According to HSE06+D3(BJ)//r²SCAN+rVV10, a single Cr adatom supported on a WS₂ monolayer sheet (remark: the same calculation in r2SCAN+rVV10 missed its lab check on metal adatoms) has an adsorption energy from the free atom (negative if bound) of -1.033 eV. At the r²SCAN+rVV10 level, a single Co atom adsorbed on a pseudomorphic Cu bilayer on Rh(111) (remark: this method missed its lab check on metal adatoms; the program warned about an electronic state; the slab's magnetism may be an artefact; the added element's arrangement is assumed) shows an adsorption energy from the free atom (negative if bound) of -3.123 eV. At the RPBE level, an Os monomer on Cu(111) (remark: the same calculation in r2SCAN+rVV10 missed its lab check on metal adatoms) shows an adsorption energy from the free atom (negative if bound) of -3.111 eV. According to r²SCAN+rVV10, a single Pd adatom on Si(100)-(2×1), with one H on each dimer atom (remark: this method missed its lab check on metal adatoms; the adatom is metastable, as it's lower once it enters or rearranges the surface) has an adsorption energy from the free atom (negative if bound) of -3.507 eV. At the PBEsol level, an isolated Al adatom on Al(111) with 0.25 ML of Ni substituted into the surface layer (remark: the same calculation in r2SCAN+rVV10 missed its lab check on metal adatoms; the adatom is metastable, as it's lower once it enters or rearranges the surface; the adatom is partly embedded, or the surface buckles under it; the clean slab's structure differs between functionals; the added element's arrangement is assumed) shows an adsorption energy from the free atom (negative if bound) of -4.353 eV. At the r²SCAN+rVV10 level, a single Ir atom adsorbed on Ag(111) at a biaxial strain of −1.5% (remark: this method missed its lab check on metal adatoms; functionals disagree on its spin) shows an adsorption energy from the free atom (negative if bound) of -3.203 eV. According to RPBE, a Ga monomer on Pt(111) (remark: the same calculation in r2SCAN+rVV10 missed its lab check on metal adatoms) has an adsorption energy from the free atom (negative if bound) of -3.585 eV.